With DFT-LDA, we obtain for BaAg2CuF8 [I-4] a density of states within about 0.4 eV of the Fermi energy of 0.371 states/eV per atom and a max. atomic spin moment ms of 0.000 μ_B.

With DFT-LDA, we obtain for MoPd12Au3 [P4/mmm] a density of states within about 0.4 eV of the Fermi energy of 1.105 states/eV per atom.

Calculations on a neutral interstitial carbon atom in Co3Ni4Cu [P2/m] (32-atom supercell) with DFT (PBEsol) yield a density of states within about 0.4 eV of the Fermi energy of 1.224 states/eV per atom, a spin polarisation near the Fermi level of -60.50 %, a total magnetic moment per cell of 26.23 μ_B and a max. atomic spin moment ms of 1.694 μ_B.

With MS0, we obtain for a neutral Al vacancy (site 3 of 3) in Ca2YAl9 [R-3m] (48-atom cell) a density of states within about 0.4 eV of the Fermi energy of 0.395 states/eV per atom.

With OFR2, we obtain for Ti3Mo2Si3C8 [P3m1] a density of states within about 0.4 eV of the Fermi energy of 0.342 states/eV per atom.

Calculations on TiFe2Al [P4/mmm] with DFT (PBEsol) yield a density of states within about 0.4 eV of the Fermi energy of 0.955 states/eV per atom and a max. atomic spin moment ms of 0.448 μ_B.

Calculations on NbNi14Zn [P4/mmm] with r²SCAN+rVV10 yield a density of states within about 0.4 eV of the Fermi energy of 0.962 states/eV per atom, a spin polarisation near the Fermi level of -66.34 % and a max. atomic spin moment ms of 0.982 μ_B.

Calculations on Sr4Pt2Cu6PbAs7 [C2] (close dopant pair) with rev-vdW-DF2 yield a density of states within about 0.4 eV of the Fermi energy of 0.385 states/eV per atom.